DFT results

## a-SiOCN containing 11 at.% H (Si40O40N18C10H14 cell), one CO2 molecule, at one cell's bottleneck, in a ring of 10 Si, 3 C and 7 O atoms, centred 1.48 Å from the nearest atom of the undisturbed glass, closest contact O to H 2.06 Å
rev-vdW-DF2 on r2SCAN+rVV10 geometries results
remark: not checked against measurements; the glass is a bond-switching model; for the intact gas, which may also react with the glass
percolation barrier for permeation through the glass, measured from the free gas: 0.76 eV
bottleneck energy of the easiest diffusion path through the glass, relative to the most stable site: 1.26 eV

## non-crystalline Si3N4, one Ne atom, at one cell's bottleneck, in a ring of 5 Si and 5 N atoms, centred 1.28 Å from the nearest atom of the undisturbed glass, closest contact Ne to Si 2.08 Å
rev-vdW-DF2 on r2SCAN+rVV10 geometries results
remark: not checked against measurements; a learned potential made the glass; bonds of the glass change
percolation barrier for permeation through the glass, measured from the free gas: 4.55 eV
bottleneck energy of the easiest diffusion path through the glass, relative to the most stable site: 4.34 eV

## amorphous silicon oxycarbide with 9% C and no H (modelled as Si42C10O64), one triplet O2 molecule, at one cell's bottleneck, in a ring of 7 Si and 7 O atoms, centred 2.36 Å from the nearest atom of the undisturbed glass, closest contact O to O 2.48 Å
r2SCAN+rVV10 results
remark: not checked against measurements; the glass is a bond-switching model; the search can miss sites where the gas takes an electron or reacts
percolation barrier for permeation through the glass, measured from the free gas: 0.48 eV
bottleneck energy of the easiest diffusion path through the glass, relative to the most stable site: 0.78 eV
ΔE_ZPE for the barrier to permeation: 0.05 eV

## amorphous SiO2 of ordinary density, built by bond switching, one Kr atom, at one cell's bottleneck, in a ring of 7 Si and 7 O atoms, centred 2.3 Å from the nearest atom of the undisturbed glass, closest contact Kr to O 2.68 Å
rev-vdW-DF2 on r2SCAN+rVV10 geometries results
remark: the same calculation in r2SCAN+rVV10 missed its lab check on average over such films; the glass is a bond-switching model
percolation barrier for permeation through the glass, measured from the free gas: 1.57 eV
bottleneck energy of the easiest diffusion path through the glass, relative to the most stable site: 1.63 eV

## P-doped amorphous SiO2 (PSG) with eight Si atoms for every P atom (simulation cell Si32P4O74), one H2 molecule, at one cell's bottleneck, in a ring of 9 Si, 1 P and 10 O atoms, centred 2.29 Å from the nearest atom of the undisturbed glass, closest contact H to O 2.24 Å
rev-vdW-DF2 on r2SCAN+rVV10 geometries results
remark: not checked against measurements; the glass is a bond-switching model
percolation barrier for permeation through the glass, measured from the free gas: 0.33 eV
bottleneck energy of the easiest diffusion path through the glass, relative to the most stable site: 0.50 eV

## organosilica glass (SiCOH) with Si:CH3 = 3:1 (model composition Si30C10O55H30), one He atom, at one cell's bottleneck, centred 2.08 Å from the nearest atom of the undisturbed glass, closest contact He to H 2.19 Å
r2SCAN+rVV10 results
remark: not checked against measurements; the glass is a bond-switching model
percolation barrier for permeation through the glass, measured from the free gas: 0.04 eV
bottleneck energy of the easiest diffusion path through the glass, relative to the most stable site: 0.07 eV
ΔE_ZPE for the barrier to permeation: 0.02 eV

## OSG (SiCOH) with a Si-CH2-Si to Si-O-Si ratio of 1:3 (Si32C16O48H32 cell), one He atom, at one cell's bottleneck, centred 1.88 Å from the nearest atom of the undisturbed glass, closest contact He to H 2.03 Å
rev-vdW-DF2 on r2SCAN+rVV10 geometries results
remark: not checked against measurements; the glass is a bond-switching model
percolation barrier for permeation through the glass, measured from the free gas: 0.08 eV
bottleneck energy of the easiest diffusion path through the glass, relative to the most stable site: 0.11 eV

## amorphous C96H54 (a-C:H, [H] = 36 at.%), one Ar atom, at one cell's bottleneck, in a ring of 21 C atoms, centred 1.32 Å from the nearest atom of the undisturbed glass, closest contact Ar to H 2.17 Å
rev-vdW-DF2 on r2SCAN+rVV10 geometries results
remark: not checked against measurements; the glass is a bond-switching model
percolation barrier for permeation through the glass, measured from the free gas: 1.79 eV
bottleneck energy of the easiest diffusion path through the glass, relative to the most stable site: 2.10 eV

## non-crystalline AlN, one H2 molecule, at one cell's bottleneck, in a ring of 4 Al and 4 N atoms, centred 1.72 Å from the nearest atom of the undisturbed glass, closest contact H to N 1.65 Å
r2SCAN+rVV10 results
remark: not checked against measurements; a learned potential made the glass; for the intact gas, which may also react with the glass
percolation barrier for permeation through the glass, measured from the free gas: 2.91 eV
bottleneck energy of the easiest diffusion path through the glass, relative to the most stable site: 2.26 eV
ΔE_ZPE for the barrier to permeation: 0.20 eV

## fluorosilicate glass (SiOF) with 7% F (modelled as Si36F8O68), one H2O molecule
r2SCAN on r2SCAN+rVV10 geometries results
remark: not checked against measurements; the glass is a bond-switching model; in some cells one of the path's saddles is unconfirmed, so the barrier may be too low
median permeation activation energy EP (5 cells, maximum along the most favorable pathway through the glass, measured from the free gas): 0.11 eV
median diffusion barrier over 5 cells (highest point on the lowest-barrier path through the glass, relative to the lowest-energy site): 0.44 eV

## amorphous SiO2 with one OH group to six Si (modelled as Si36O75H6), one triplet O2 molecule, at one cell's bottleneck, centred 0.63 Å from the nearest atom of the undisturbed glass, closest contact O to H 1.97 Å
PBE0-D3(BJ) on r2SCAN+rVV10 geometries results
remark: not checked against measurements; the glass is a bond-switching model; the search can miss sites where the gas takes an electron or reacts
percolation barrier for permeation through the glass, measured from the free gas: 0.84 eV
bottleneck energy of the easiest diffusion path through the glass, relative to the most stable site: 1.04 eV

## a-SiC:H (42 at.% H, Si40C44H60), one CO molecule, at one cell's bottleneck, in a ring of 10 Si and 10 C atoms, centred 1.61 Å from the nearest atom of the undisturbed glass, closest contact C to H 1.85 Å
PBE0-D3(BJ) on r2SCAN+rVV10 geometries results
remark: not checked against measurements; the glass is a bond-switching model; for the intact gas, which may also react with the glass
percolation barrier for permeation through the glass, measured from the free gas: 1.65 eV
bottleneck energy of the easiest diffusion path through the glass, relative to the most stable site: 2.02 eV

## Si28B6P4O75 model of BPSG with three B and two P for every 14 Si, one Cl2 molecule, at one cell's bottleneck, in a ring of 5 Si, 1 B, 1 P and 7 O atoms, centred 2.19 Å from the nearest atom of the undisturbed glass, closest contact Cl to B 2.56 Å
PBE0-D3(BJ) on r2SCAN+rVV10 geometries results
remark: not checked against measurements; the glass is a bond-switching model
percolation barrier for permeation through the glass, measured from the free gas: 1.30 eV
bottleneck energy of the easiest diffusion path through the glass, relative to the most stable site: 1.67 eV

## amorphous SiCN:H dielectric whose H atomic fraction is 39% (represented by Si36N22C28H54), one NH3 molecule
r2SCAN on r2SCAN+rVV10 geometries results
remark: not checked against measurements; the glass is a bond-switching model; in some cells a lower path may be missing
median permeation activation energy EP (5 cells, maximum along the most favorable pathway through the glass, measured from the free gas): 0.45 eV
median diffusion barrier over 5 cells (highest point on the lowest-barrier path through the glass, relative to the lowest-energy site): 0.88 eV

## porous OSG (SiCOH) network of composition Si27C18O45H54 with three Si atoms for every two methyl groups, one Cl2 molecule, at one cell's bottleneck, centred 2.9 Å from the nearest atom of the undisturbed glass, closest contact Cl to H 3.04 Å
rev-vdW-DF2 on r2SCAN+rVV10 geometries results
remark: not checked against measurements; the glass is a bond-switching model; for the intact gas, which may also react with the glass; what the saddle joins is unconfirmed; one of the path's saddles is unconfirmed, so the barrier may be too low; the top is approximate, as no saddle converged
percolation barrier for permeation through the glass, measured from the free gas: -0.25 eV
bottleneck energy of the easiest diffusion path through the glass, relative to the most stable site: 0.16 eV

## non-crystalline Al2SiO5, one H2 molecule, at one cell's bottleneck, in a ring of 2 Al, 3 Si and 5 O atoms, centred 1.64 Å from the nearest atom of the undisturbed glass, closest contact H to O 2.00 Å
r2SCAN+rVV10 results
remark: not checked against measurements; a learned potential made the glass
percolation barrier for permeation through the glass, measured from the free gas: 1.29 eV
bottleneck energy of the easiest diffusion path through the glass, relative to the most stable site: 1.27 eV
ΔE_ZPE for the barrier to permeation: 0.17 eV

## non-crystalline TiO2, one H2 molecule
r2SCAN on r2SCAN+rVV10 geometries results
remark: not checked against measurements; a learned potential made the glass; for the intact gas, which may also react with the glass; in some cells a lower path may be missing
median permeation activation energy EP (5 cells, maximum along the most favorable pathway through the glass, measured from the free gas): 1.57 eV
median diffusion barrier over 5 cells (highest point on the lowest-barrier path through the glass, relative to the lowest-energy site): 1.30 eV

## non-crystalline Si2N2O, one triplet O2 molecule, at one cell's bottleneck, in a ring of 6 Si, 5 N and 1 O atoms, centred 1.85 Å from the nearest atom of the undisturbed glass, closest contact O to N 2.36 Å
r2SCAN+rVV10 results
remark: not checked against measurements; a learned potential made the glass; the search can miss sites where the gas takes an electron or reacts; for the intact gas, which may also react with the glass
percolation barrier for permeation through the glass, measured from the free gas: 2.91 eV
bottleneck energy of the easiest diffusion path through the glass, relative to the most stable site: 2.45 eV
ΔE_ZPE for the barrier to permeation: 0.06 eV

## methyl-terminated OSG (SiCOH) with Me/Si = 1.0 (Si22C22O33H66 cell), one He atom, at one cell's bottleneck, centred 1.73 Å from the nearest atom of the undisturbed glass, closest contact He to H 2.23 Å
r2SCAN+rVV10 results
remark: not checked against measurements; the glass is a bond-switching model
percolation barrier for permeation through the glass, measured from the free gas: 0.07 eV
bottleneck energy of the easiest diffusion path through the glass, relative to the most stable site: 0.10 eV
ΔE_ZPE for the barrier to permeation: 0.02 eV

## hydrogenated amorphous silicon nitride (SiN:H) with 20% H (modelled as Si44N62H26), one NH3 molecule
rev-vdW-DF2 on r2SCAN+rVV10 geometries results
remark: not checked against measurements; the glass is a bond-switching model; for the intact gas, which may also react with the glass; in some cells a lower path may be missing
median permeation activation energy EP (5 cells, maximum along the most favorable pathway through the glass, measured from the free gas): 1.77 eV

## sp²-bonded a-BN, one H2 molecule, at one cell's bottleneck, in a ring of 7 B and 7 N atoms, centred 1.66 Å from the nearest atom of the undisturbed glass, closest contact H to N 1.98 Å
rev-vdW-DF2 on r2SCAN+rVV10 geometries results
remark: not checked against measurements; the glass is a bond-switching model; bonds of the glass change; for the intact gas, which may also react with the glass
percolation barrier for permeation through the glass, measured from the free gas: 1.19 eV
bottleneck energy of the easiest diffusion path through the glass, relative to the most stable site: 1.38 eV

## non-crystalline Al3O3N, one Ar atom, at one cell's bottleneck, in a ring of 6 Al, 1 N and 5 O atoms, centred 1.33 Å from the nearest atom of the undisturbed glass, closest contact Ar to O 2.58 Å
rev-vdW-DF2 on r2SCAN+rVV10 geometries results
remark: not checked against measurements; a learned potential made the glass; bonds of the glass change; a lower path may be missing
percolation barrier for permeation through the glass, measured from the free gas: 6.05 eV
bottleneck energy of the easiest diffusion path through the glass, relative to the most stable site: 3.78 eV

## non-crystalline HfSiO4, one N2 molecule, at one cell's bottleneck, in a ring of 3 Hf, 4 Si and 7 O atoms, centred 1.52 Å from the nearest atom of the undisturbed glass, closest contact N to Hf 2.27 Å
r2SCAN+rVV10 results
remark: not checked against measurements; a learned potential made the glass
percolation barrier for permeation through the glass, measured from the free gas: 1.78 eV
bottleneck energy of the easiest diffusion path through the glass, relative to the most stable site: 2.13 eV
ΔE_ZPE for the barrier to permeation: 0.08 eV

## hydrogenated a-Si containing 10 atomic percent hydrogen (represented by H12Si108), one HF molecule, at one cell's bottleneck, in a ring of 16 Si atoms, centred 1.39 Å from the nearest atom of the undisturbed glass, closest contact H to H 1.22 Å
PBE0-D3(BJ) on r2SCAN+rVV10 geometries results
remark: not checked against measurements; a learned potential made the glass; for the intact gas, which may also react with the glass
percolation barrier for permeation through the glass, measured from the free gas: 0.75 eV
bottleneck energy of the easiest diffusion path through the glass, relative to the most stable site: 0.97 eV